{"formula": "sodium cyanate (NaOCN)", "sg": "P2₁/c", "xc": "DFT (PBE)", "net magnetic moment μ [μ_B/atom]": 0.00}
{"formula": "RbTiCl₄", "sg": "Cmcm", "xc": "r²SCAN+U", "average volume per atom [A^3/atom]": 28.9}